Simulation summary

regular Si atom (as a self-trapping site) near the interface of SiO2 on Si(001) (model 3), distance to interface 2 = 3.4 Å, in a-SiO2, O coordination number 4 / TASK (remark: one site in one model; shallow levels aren't counted) / thermodynamically stable charge state across the entire band gap of Si: 0.00 e